Calculations on bis(ethylcyclopentadienyl)ruthenium adsorbed on a full inhibitor layer of aniline (bound by aniline → C6H6N* + ½ H2; 5.4 per nm²) on Cu (111), bare (in-plane cell area 1.48 nm²) with r²SCAN+rVV10 (remark: not checked against measurements) yield a molecular adsorption energy (negative if bound) of -0.47 eV. With rev-vdW-DF2, we obtain for an adlayer of atomic P on Rh(211) (1.07 nm² cell) (remark: the surface itself rearranges; at best metastable in rev-vdW-DF2; may be far too high, as forms that rebuild the surface were set aside) a mean formation energy per adsorbate (20.6 per nm², against PH3(g) and H2(g)) of -0.90 eV. With r2SCAN meta-GGA, we obtain for an In atom (neighbours O at 2.13, 2.13, 2.17, 2.21, 2.23 and 2.45 Å; nearest metal In at 3.13 Å; 2.57 Å from the defect) at interstitial H (charge 0; as H on metal; nearest metals Zn at 1.8 Å, Zn at 1.9 Å, Zn at 2.4 Å, In at 2.6 Å and In at 2.9 Å) in amorphous In-Zn oxide (In:Zn = 2:1) (remark: a learned potential made the glass; the structure isn't a minimum in HSE06; this method's Ga and In couplings were 30 to 70% too small in two measured radicals; the isotropic part lacks core polarization; this form is never the stable one in HSE06) an isotropic ¹¹⁵In hyperfine coupling of -43.6 MHz, a principal ¹¹⁵In hyperfine value (smallest in size) of -40.7 MHz, a principal ¹¹⁵In hyperfine value (middle in size) of -44.1 MHz and a principal ¹¹⁵In hyperfine value (largest in size) of -45.9 MHz. Calculations on the gas-phase reaction Hf(CF3)Cl3 → HfCl3 + CF3 with a collision-limit estimate on ωB97M-V//PBE0-D3(BJ) (remark: not checked against measurements) yield a log10 of an upper bound on the high-pressure rate constant in s⁻¹ (200 °C) of -14.7, a log10 of an upper bound on the high-pressure rate constant in s⁻¹ (300 °C) of -8.8 and a log10 of an upper bound on the high-pressure rate constant in s⁻¹ (400 °C) of -4.7. With r²SCAN on HSE06 geometries, we obtain for Fe on Ti's site in rutile TiO2 [P42/mnm] (charge +1, spin 3/2, about C2v symmetry, nucleus: O with 1 Fe at 1.85 Å and 2 Ti at 1.98 to 2.07 Å, 1.85 Å from the atom with the most spin, mean of 4 alike) (remark: this charge is never the stable one; the ground state is unsure; in a test radical the isotropic part was over 25% off the all-electron value) an isotropic ¹⁷O hyperfine coupling a of -5.70 MHz and an axial ¹⁷O hyperfine coupling b (A∥ = a + 2b) of 4.90 MHz. With PW6B95-D3(BJ)//ωB97X-D3(BJ), we obtain for the pre-reaction complex of the gas-phase oxidative addition W(CO)5 + N2H4 → W(NH2)2(CO)5 (singlet state) (remark: not checked against measurements) an enthalpy at 298 K relative to the separated reactants of -137.6 kJ/mol. With RPBE//r²SCAN+rVV10, we obtain for the etch step (*O)3SiF + HCOOH(g) → (*O)2SiF(OCHO) + *OH (HCOOH breaking the Si-O back bond) on amorphous SiO2 with 4.1 OH per nm² (at the Si that starts bonded to F at 1.59, O at 1.60, O at 1.61 and O at 1.63 Å, whose 1.63 Å bond breaks, 1.45 nm² cell) (remark: not checked against measurements; one patch of a glass that a learned potential made; one site of one small amorphous model; the reference surface relaxed to a lower form; the surface is metastable, as it has a lower form) an adsorption energy before reaction (negative if bound) of -0.05 eV, a reaction energy (from the separated reactants to the product) of -0.49 eV and a reaction energy (from the separated reactants to the product, at the best site found) of -0.67 eV. Calculations on the reaction BH3(g) → BH2* + H* (dissociative adsorption) at two bonded surface atoms (bare Ge and bare Ge) on H-terminated Ge(110) except at the reaction site (in-plane supercell area 1.36 nm²) with r²SCAN+rVV10 (remark: this method missed its lab check on barriers) yield an activation barrier (from the start of the path) of 0.23 eV, a transition-state energy (relative to the separated reactants) of -0.87 eV and a reverse barrier of 0.55 eV. With r²SCAN+rVV10 with HSE06 band edges + a hydrogenic model with r²SCAN's band mass, we obtain for a substitutional Hf impurity at the In site (HfIn) in indium monophosphide (remark: spin-orbit coupling matters here, and is left out; less sure for a partly filled d or f shell; this method missed its lab check) a transition level above valence band (+1/0) of 1.41 eV and a transition level below conduction band (+1/0) of 0.01 eV. With r2SCAN meta-GGA, we obtain for the (10-11) twin boundary in corundum Al2O3 (remark: from thin grains and few k-points, so it can be tenths of an eV off; the two grains' band edges are offset, which narrows the gap; a lower structure may exist) a highest occupied level relative to the bulk valence band maximum of 0.38 eV and a lowest empty level relative to the bulk conduction band minimum of -0.16 eV. With r²SCAN+rVV10, we obtain for Al0.83Sc0.17N (wurtzite), In content 16.7% of cation sites (stress-free, Al32Sc8In8N48 SQS supercell, one configuration) an effective coordination number of Al of 4.0, a mean bond length of Al of 1.907 Å, an effective coordination number of In of 4.0, a mean bond length of In of 2.125 Å, an effective coordination number of Sc of 4.0 and a mean bond length of Sc of 2.078 Å. Calculations on an In atom (neighbours O at 2.13, 2.14, 2.16, 2.19, 2.25 and 2.39 Å; nearest metal In at 2.98 Å; 5.56 Å from the defect) at an O vacancy holding one H (charge 0; as H on metal; the missing O was bonded to 1 In and 2 Zn; nearest metals Zn at 1.8 Å, Zn at 2.2 Å, Zn at 2.8 Å, In at 3.0 Å and Zn at 3.3 Å) in amorphous In-Ga-Zn-O (In:Ga:Zn = 1:1:2) with LAK on r²SCAN geometries (remark: not checked against measurements; a learned potential made the glass; it may ionize in a larger cell; the isotropic part lacks core polarization; this form is never the stable one in HSE06) yield an isotropic ¹¹⁵In hyperfine coupling of 167 MHz, a principal ¹¹⁵In hyperfine value (smallest in size) of 163 MHz, a principal ¹¹⁵In hyperfine value (middle in size) of 163 MHz and a principal ¹¹⁵In hyperfine value (largest in size) of 173 MHz. Calculations on P21/c ZrO2 with 6.25% of the cations replaced by Gd, charge-balanced by O vacancies at 1.56% site concentration (lattice-matched to the polar phase's (001) plane under -1% biaxial strain, own minimum-energy orientation, cation disorder from a single Zr30Gd2O63 SQS) with r²SCAN+rVV10 yield a mean Born effective charge of Gd of 3.98 e, a mean Born effective charge of Zr of 5.28 e and a mean Born effective charge of O of -2.64 e. Calculations on a Ga atom (bonded to 4 O; 3.54 Å from the defect) at an O vacancy (charge 0; the missing O was bonded to 1 In and 2 Ga; nearest metals In at 1.6 Å, Ga at 1.7 Å, Ga at 2.1 Å, Ga at 3.5 Å and Ga at 3.7 Å) in amorphous In-Ga-Zn-O (In:Ga:Zn = 1:2:1) with HSE06 on r²SCAN geometries (remark: such values missed their lab check; a learned potential made the glass) yield a quadrupole coupling C_Q of ⁷¹Ga of 16.6 MHz. Calculations on the reaction Mo(C6H6)2 → C12H11Mo* + H* (by C-H scission) at a full inhibitor layer of bis(dimethylamino)dimethylsilane (bound by SiMe2(NMe2)2 → SiC6H17N2* + ½ H2; 2.0 per nm²), less one molecule per cell, on Mo (110), bare (10 Pa gas pressure, 1.54 nm² cell) with transition-state theory on r²SCAN+rVV10 (remark: not checked against measurements; a structure isn't fully relaxed; an unconfirmed saddle; its electronic state is in doubt; the inhibitors move aside, over an unknown barrier; with estimated vibrations) yield a log10 of the reaction probability per collision (250 °C) of 0.0. Calculations on a Zn atom (bonded to 4 O; 2.76 Å from the defect) at an O vacancy holding one H (charge +1; as H on metal; the missing O was bonded to 1 In, 1 Ga and 2 Zn; nearest metals Ga at 1.8 Å, Zn at 2.0 Å, In at 2.1 Å, Zn at 2.7 Å and Zn at 3.0 Å) in amorphous In-Ga-Zn oxide (In:Ga:Zn = 5:1:6) with r2SCAN meta-GGA (remark: such values missed their lab check; a learned potential made the glass) yield a quadrupole coupling C_Q of ⁶⁷Zn of 25.5 MHz and a field-gradient asymmetry η of 0.64. With r²SCAN+rVV10, we obtain for AlMe2Cl adsorbed on GaAs(110), with one OH on each top Ga and one H on each top As (adsorbed as the whole molecule, 0.74 per square nanometre) (remark: the surface is metastable, as it has a lower form; at best metastable, as a reacted form is lower in r2SCAN+rVV10) a deformation energy of the surface of 0.34 eV, a deformation energy of the adsorbate of 0.47 eV, an interaction energy of the deformed adsorbate and surface of -2.76 eV and a nonlocal dispersion term of the adsorption energy of -0.32 eV. Calculations on trigonal BaGa2H2 [No. 164] (r2SCAN-relaxed structure) with r²SCAN + spin-orbit coupling + Boltzmann transport with a constant mean free path (remark: the same calculation in r2SCAN missed its lab check; its Fermi surface is small, so slight doping could change this greatly; the mean Hall coefficient's sign depends on the scattering that is assumed) yield an ordinary weak-field Hall coefficient at 295 K (negative if electron-like) (field along a) of -135 ×10⁻¹⁰ m³/C, an ordinary weak-field Hall coefficient at 295 K (negative if electron-like) (field along c) of 72.7 ×10⁻¹⁰ m³/C and an ordinary weak-field Hall coefficient at 295 K (negative if electron-like) (averaged over directions) of -65.7 ×10⁻¹⁰ m³/C. Calculations on an O atom (bonded to 3 In; 3.71 Å from the defect) at interstitial H (charge +1; as a hydroxyl; nearest metals Ga at 2.5 Å, Zn at 2.6 Å, In at 2.7 Å, Zn at 2.8 Å and In at 3.0 Å) in amorphous In-Ga-Zn-O (In:Ga:Zn = 2:1:1) with r2SCAN meta-GGA (remark: not checked against measurements; a learned potential made the glass; includes a lasting rearrangement of the glass; without the cell's charged background, about 0.2 eV higher per unit of positive charge; with the core hole its sign may differ) yield an initial-state O 1s binding-energy shift (relative to its element's mean in the defect-free film) of -0.10 eV and an initial-state O 1s binding-energy shift (relative to the same atom without the defect) of 0.05 eV. Calculations on a pair of neutral Be and Ni atoms in vacuum (spin-polarized (unrestricted), lowest state found) with scalar-relativistic LDA (remark: unlike r2SCAN's) yield a net number of unpaired spins (0.5 Å apart) of 0.00 and a net number of unpaired spins (0.6 Å apart) of 0.00. Calculations on B_i diffusion in cubic titanium(IV) carbide [No. 225] with RPBE + harmonic transition-state theory on rescaled r²SCAN geometries and vibrations (remark: not checked against measurements; most of the impurity would be trapped at vacancies, so a measured diffusivity would be lower) yield a log10 of the diffusivity in m²/s (100 °C) of -24.1, a log10 of the diffusivity in m²/s (400 °C) of -16.1, a log10 of the diffusivity in m²/s (800 °C) of -12.5, an activation energy of diffusion (Arrhenius slope at 400 °C) of 1.31 eV and a log10 of the diffusion prefactor D0 in m²/s (400 °C) of -6.3. With r2SCAN meta-GGA, we obtain for an O atom (bonded to 2 In, 1 Ga and 1 Zn; 2.79 Å from the defect) at an O vacancy (charge 0; the missing O was bonded to 1 In, 1 Ga and 1 Zn; nearest metals Ga at 1.6 Å, In at 2.4 Å, Zn at 2.5 Å, Zn at 2.8 Å and In at 3.0 Å) in amorphous InGaZnO4 cooled from the melt at 270 K/ps (remark: not checked against measurements; a learned potential made the glass; it may ionize in a larger cell; with the core hole its sign may differ) an initial-state O 1s binding-energy shift (relative to its element's mean in the defect-free film) of 0.41 eV and an initial-state O 1s binding-energy shift (relative to the same atom without the defect) of -0.02 eV. Calculations on gaseous In(O2CH)2⁻ (singlet, anion of: bis(formato)indium) with ωB97X-D3(BJ) yield a zero-point energy of 1.223 eV. Calculations on W_i at the 30° Shockley partial in cubic elemental silicon [No. 227] (Burgers vector 1/6⟨112⟩, line along ⟨110⟩, glide plane (111), core structure: glide set, with its core atoms paired along the line, one defect per 15.4 Å of line) with r2SCAN meta-GGA (remark: this method missed its lab check) yield a binding energy to the dislocation (positive if they attract, Fermi level 0.14 eV above the valence band) of 0.16 eV and a binding energy to the dislocation (positive if they attract, Fermi level 0.73 eV above the valence band) of 0.11 eV. With r2SCAN meta-GGA, we obtain for a near-interface C dangling bond backed by three Si, SiO2 on the polar faces of 4H-SiC, model 3 (at a depth of 0.9 Å in 4H-SiC, measured from interface 2 between its C face (000-1) and SiO2) (remark: one site in one model; the same calculation in HSE06 failed its lab check) a transition level above valence band of 4H-SiC (0/-1) of 1.32 eV. With RPBE on r²SCAN+rVV10 geometries, we obtain for a shorted capacitor of wurtzite Al0.67Sc0.33N (0001) between Pt(111) electrodes (8 cation planes thick, ordered alloy with zigzag chains of the rarer cation, fcc Pt strained to fit the film, abrupt single-domain model, with 1/3 H added for each outermost cation at its top interface, polarized away from the top interface) (remark: not checked against measurements) a shift of the top interface's electron barrier from the stoichiometric interface's of 0.14 eV. Calculations on the gas-phase reaction SiBrI3 → SiBrI2 + I with a collision-limit estimate on CCSD(T)//PBE0-D3(BJ) with Lindemann falloff (remark: not checked against measurements) yield a log10 of an upper bound on the rate constant in s⁻¹ (300 °C, in 100 Pa of N2) of -9.5. With r2SCAN meta-GGA, we obtain for an O atom (neighbours Zn at 1.99 Å (which has 4 O), In at 2.14 Å (6 O), In at 2.17 Å (6 O), In at 2.17 Å (5 O)) in amorphous In-Zn oxide (In:Zn = 1:2) (defect-free, quenched sample 1) (remark: not checked against measurements; a learned potential made the glass) an initial-state O 1s binding-energy shift (relative to its element's mean in the defect-free film) of 0.19 eV. Calculations on gaseous Si(NCO)2 (name: bis(isocyanato)silicon) with binary-encounter-Bethe (BEB) theory on Hartree-Fock orbitals with an ωB97M-V threshold (remark: not checked against measurements) yield a total electron-impact ionization cross section at 10 eV of 0.0540 Å², a total electron-impact ionization cross section at 12 eV of 0.389 Å², a total electron-impact ionization cross section at 15 eV of 1.22 Å², a total electron-impact ionization cross section at 20 eV of 2.98 Å², a total electron-impact ionization cross section at 30 eV of 6.32 Å² and a total electron-impact ionization cross section at 50 eV of 9.46 Å². With scalar-relativistic MP2, we obtain for an isolated pair of neutral O and Re atoms (lowest electronic state found, classical scattering by the repulsive part of the potential, by centre-of-mass energy) (remark: not checked against measurements) a momentum-transfer cross section (at 100 eV) of 2.70 Å², a momentum-transfer cross section (at 300 eV) of 1.72 Å², a momentum-transfer cross section (at 1000 eV) of 0.921 Å² and a momentum-transfer cross section (at 3000 eV) of 0.449 Å². With CCSD(T)//ωB97X-D3(BJ), we obtain for neutral loss of NH2 on electron ionization of gaseous WCl(NH2) (products: WCl⁺ + NH2 + 2 e⁻) (remark: not checked against measurements; a ground state's spin is unsure) a thermochemical threshold energy at 0 K of 12.09 eV. With LC-ωPBE-D3(BJ)/SMD//B3LYP-D4, we obtain for the H2SO4-assisted Si(NH2)2F-NHSiH3 + H2O reaction (aqueous Si–N cleavage, silicon nitride cluster model) (associative route in 1 M pre-associated etchant with 3 extra explicit solvent waters, an alternative to the lowest-lying route located) (remark: this method missed its lab check; ωB97M-V's Si-N barriers are far below those from measured etch rates) a Gibbs energy barrier at 25 °C (largest rise from the reactants or any minimum reached first) of 76.5 kJ/mol.